Computed values

According to r2SCAN+rVV10, the band of the O-C stretch of CH3 bonded to O (3 modes per cell) at the reacting site after the step N-H* + Hf(OMe)4 → N-Hf(OMe)3* + MeOH on (0001) surface of β-Si3N4 bearing 6.0 NH2 and 6.0 NH per square nanometer (1.5 nm² cell) (remark: not checked against measurements; the product may have lower forms) has an out-of-plane IR intensity per cell of 180 km/mol.
At the GGA-PBEsol level, the band of the rock of SiH3 bonded to Ge (2 modes per cell) at the reacting site after the step SiH4(g) → SiH3* + H* (at two bonded surface atoms (bare Ge and bare Ge)) on H/Si(110) (H-capped everywhere but the reacting site) (1.3 nm² cell) (remark: not checked against measurements; the product may have lower forms) shows an out-of-plane IR intensity per cell of 1.2 km/mol.
At the GGA-PBEsol level, the band of the Si-O stretch of OH bonded to Si (mixed with the bend of OH bonded to Si; motion of the slab's own bonds; one mode per cell) at the reacting site before the step Hf-O-H* + SiH3(NiPr2) → Hf-O-SiH3* + HNiPr2 (earlier: HfCl4 binds at O-H and loses Cl as HCl, then H2O replaces the grafted group's Cl with OH, releasing HCl (three times)) on α-cristobalite SiO2(101) with a single-silanol density of 4.9 nm⁻² (1.6 nm² cell) (remark: not checked against measurements; rough, from few k-points) shows an I_IR per cell (in-plane, x + y) of 68 km/mol.
According to rev-vdW-DF2, the band of the torsion of OH bonded to Ga (mixed with the Ga-O stretch of OH2 bonded to Ga; the 3rd highest in wavenumber of 4 such; 2 modes per cell) on GaN(0001) slab with its topmost Ga atoms present as 75% Ga–OH and 25% Ga–H2O (1.0 nm² cell) (remark: not checked against measurements; the slab has an unscreened polarization field) has an out-of-plane IR intensity per cell of 0.9 km/mol.
At the GGA-PBEsol level, the band of the twist of CH2 bonded to C and S (mixed with the rock of CH3 bonded to C; one mode per cell) at the reacting site after the step EtSH → SEt* + H* (EtSH dissociates at a bond to H) on Mo(110) with no preadsorbed species (1.1 nm² cell) (remark: not checked against measurements; the product may have lower forms) shows an out-of-plane IR intensity per cell of 0.3 km/mol.
At the r2SCAN+rVV10 level, the band of the rock of CH2 bonded to C and N (mixed with the rock of CH3 bonded to C; the lower in wavenumber of 2 such; 2 modes per cell) at the reacting site after the step Ge-H* + Hf(NEtMe)4 → Ge-Hf(NEtMe)3* + HNEtMe on Ge(100)-(2×1), with one H on each dimer atom (1.3 nm² cell) (remark: not checked against measurements; this method's intensities are noisy on Si and Ge, and weak ones by twofold or more; the product may have lower forms) shows an out-of-plane IR intensity per cell of 1.2 km/mol.
At the rev-vdW-DF2 level, the band of the B-F stretch of F bonded to B (one mode per cell) at the reacting site before the step F* + BF2* → BF3 (earlier: BF3 dissociates at its bond to F) on Ru(0001) with no preadsorbed species (1.0 nm² cell) (remark: not checked against measurements) shows an out-of-plane IR intensity per cell of 99 km/mol.
At the GGA-PBEsol level, the band of the skeletal bend at Al bonded to six O (mixed with the Hf-O stretch of O bonded to three Al and Hf; antisymmetric Al-O stretch of O bonded to three Al and Hf; one mode per cell) at the reacting site after the step HfCl4 → HfCl3* + Cl* on Al2O3(0001) (α phase, bare surface) (1.4 nm² cell) (remark: not checked against measurements; the product may have lower forms) shows an out-of-plane IR intensity per cell of 65 km/mol.
At the rev-vdW-DF2 level, the band of the antisymmetric Hf-O stretch of O bonded to three Hf (mixed with the bend of OH bonded to three Hf; skeletal bend at Hf bonded to six O; the highest in wavenumber of 3 such; one mode per cell) at the reacting site after the step O-H* + HfCl4 → O-HfCl3* + HCl on hydroxylated monoclinic HfO2(001), with 7.6 bridging OH per nm² (1.1 nm² cell) (remark: not checked against measurements; the product may have lower forms) shows an out-of-plane IR intensity per cell of 96 km/mol.
According to GGA-PBEsol, the band of the bend of SiH bonded to three Ge (mixed with the bend of SiH bonded to two Ge and Si; 2 modes per cell) at the reacting site before the step Si-H* + Hf(NMe2)4 → Si-Hf(NMe2)3* + HNMe2 on (2×1)-reconstructed Si0.5Ge0.5(100) surface with each dimer atom capped by a single H (1.2 nm² cell) (remark: not checked against measurements; one random arrangement of the alloy; rough, from few k-points) has an I_IR per cell (in-plane, x + y) of 710 km/mol.
At the GGA-PBEsol level, the band of the N-H stretch of hydrogen-bonded NH2 bonded to Al (3 modes per cell) on AlN(0001) slab with its topmost Al atoms present as 75% Al–NH2 and 25% Al–NH3 (1.0 nm² cell) (remark: not checked against measurements; the slab has an unscreened polarization field; rough, from few k-points) shows an I_IR per cell (in-plane, x + y) of 1300 km/mol.
According to GGA-PBEsol, the band of the C-H stretch of CH bonded to three C (mixed with the motion of the slab's own bonds; 16 modes per cell) on H-passivated diamond(111) with a single H on each top-layer C (0.9 nm² cell) (remark: not checked against measurements; rough, from few k-points) has an I_IR per cell (in-plane, x + y) of 0.0 km/mol.